DFT results

ordered Cd0.2Zn0.8O(100) (I-4), 11.0 Å thick film | r²SCAN | surface energy: 1.5 J/m²
Co3U2Ge (P63/mmc) | r²SCAN | magnetic moment: 0.4 μB per atom
GaAlRh2Ge (Cm) | RPA@r2SCAN | energy of mixing from Rh2Ga2Ge and Rh2Al2Ge in the P-3m1 structure: -3.707 meV/atom
GaIn2TeSe2 (Cm), 2D slab, layer count 2 | r2SCAN+D3(BJ) | cleavage energy: 0.3 J/m²
MgTeO4 (P2/c) | HSE06 | volume: 11 Å³ per atom
Ga2MnTa (P4/mmm), neutral Ga_Mn center, 32-atom supercell, referenced to the pure elements | r2SCAN+rVV10 | formation energy: 0.3 eV
Ni4CuAl5 (P4/mmm) | r²SCAN | density of states within about 0.4 eV of the Fermi level: 0.347 states/eV per atom
MoWSe2Te2 (Cm) | GW (G₀W₀@r2SCAN) | computed smallest direct gap: 1.393 eV
ZnNi5Sc4 (P4/mmm) | SG4 | density of states within about 0.4 eV of the Fermi level: 0.639 states/eV per atom
Co5CuAl6 (Cmmm), Mn substituting for Co (site 3 of 3), 20% Mn | r²SCAN | density of states within about 0.4 eV of the Fermi level: 0.493 states/eV per atom | spin polarisation near the Fermi level: -4.42 % | net spin moment of the cell: 4.65 μB | largest spin moment on one atom: 2.817 μB
ScInZnSe3 (Cmcm), (110) surface, 7.5 Å film | HSE06 | computed band gap: 2.7 eV
InPd, film, in (001) orientation,, ca. 10 Å thick, outermost indium exchanged for tin | PBEsol | work function: 4.4 eV
FePSe (P21/c), (001) surface, 7.9 Å film | PBEsol | work function: 5.0 eV
Cd4Mg2S5Te (Cm) | r²SCAN | formation energy: -1.0 eV per atom
Zn3S2Te (Cc), As_S center (site 1 of 2), 1 out of 12 | PBEsol (remark: doubtful: the moment doesn't fit the electron count, so bands are partly filled on this k-mesh) | computed widest gap near the Fermi level: 1.239 eV | computed gap between filled and empty levels: 0.000 eV
Mo2WV2(0001) (R-3m), 8.9 Å thick film | r2SCAN+SOC | work function: 4.0 eV
Mg4PdBi (C2/c), neutral Bi vacancy, 24-atom cell | HISS | density of states within about 0.4 eV of the Fermi level: 0.298 states/eV per atom
K3Cl2I (P-3m1) | PBEsol | elastic Debye temperature: 187.0 K
AgAu4Nb (P4/mmm) | MACE-MPA-0 (machine-learned potential) | elastic constant C44: 40.52 GPa | Poisson's ratio (Hill average): 0.385 | longitudinal speed of sound in a polycrystal: 3.338 km/s | transverse speed of sound in a polycrystal: 1.442 km/s | elastic Debye temperature: 185.3 K
Rb2ReBr6 (Fm-3m) | HSE06 (remark: not the ground state) | volume: 34 Å³ per atom
CaBe2P2 (P-3m1) | mTASK | computed smallest direct gap: 2.728 eV
In2ZnSr2 (C2/m), neutral V_In center (next to 2 Zn), calculated in a cell of 30 atoms | r²SCAN | density of states within about 0.4 eV of the Fermi level: 0.623 states/eV per atom
HfZrMo2Si2 (Pmn21) | SevenNet-l3i5 (machine-learned potential) | shear modulus (Hill average): 55.48 GPa | Young's modulus (Hill average): 149.2 GPa | highest zone-centre vibration of the computed cell: 368.9 cm⁻¹ | energy of mixing from HfMoSi and ZrMoSi in the Pnma structure: -0.113 meV/atom | Poisson's ratio (Hill average): 0.344 | longitudinal speed of sound in a polycrystal: 5.240 km/s
SnGe11 (Pm), P_Ge center (site 1 of 11), 1 out of 44 | r2SCAN+SOC (remark: doubtful: it includes the strain energy of another functional's geometry) | substitution energy: 0.6 eV